Computed values

Q: What does r2SCAN ΔSCF on r2SCAN+rVV10 geometries give for a surface Mg atom (bonded to 3 O, and to Cl of the adsorbate; 0.4 Å above the adsorbate-free surface's top heavy atom) beside the adsorbed product of the step TiCl4 → TiCl3* + Cl* on bare MgO(100) (coverage 0.71 per nm²) (remark: its lab check passed, but had no case like this; the product may have lower forms)?
A: The magnesium 2p3/2 core-electron binding energy shift (ΔCEBE) from the same level in the substrate is 0.52 eV, the ΔBE_initial(Mg 2p3/2) vs. substrate peak is 0.34 eV and the final-state component of the Mg 2p3/2 CLS (referenced to the substrate line) is 0.18 eV.